6-layer stack of BN in Ab Bc Ca Ab Bc Ca stacking, stacking listed bottom to top, anions in uppercase by rev-vdW-DF2 with spin-orbit coupling (remark: not checked against measurements) → layer 5 contribution to the CBM (layers counted from the bottom) 39 %, layer 6 contribution to the CBM (layers counted from the bottom) 32 %
AbA BcB CaC AbA BcB CaC homostructure of 6 MoS2 layers, stacking listed bottom to top, anions in uppercase by HSE06 on r2SCAN+rVV10 geometries (remark: not checked against measurements) → layer 5 contribution to the CBM (layers counted from the bottom) 0.00 %, layer 6 contribution to the CBM (layers counted from the bottom) 0.00 %
multilayer MoSe2 with 6 layers in AbA–BcB–AbA–BcB–AbA–BcB registry, stacking listed bottom to top, anions in uppercase by HSE06 on r2SCAN+rVV10 geometries (remark: not checked against measurements) → layer 5 contribution to the CBM (layers counted from the bottom) 19 %, layer 6 contribution to the CBM (layers counted from the bottom) 5 %
a 6-layer stack of WSe2 in AbA BcB AbA BcB AbA BcB stacking, sites lettered from the bottom, anions in capitals by HSE06 on r2SCAN+rVV10 geometries (remark: not checked against measurements) → layer 5 contribution to the CBM (layers counted from the bottom) 20 %, layer 6 contribution to the CBM (layers counted from the bottom) 6 %